[r2SCAN] CoCu11 (C2/m, no. 12), +3% biaxial strain in the (010) plane (remark: doubtful): total energy per atom referenced to zero strain = 17.78 meV/atom
[PBEsol] NiAs-type AuSn, -1.5% uniaxial strain along [0001] (remark: doubtful): total energy per atom referenced to zero strain = 2.350 meV/atom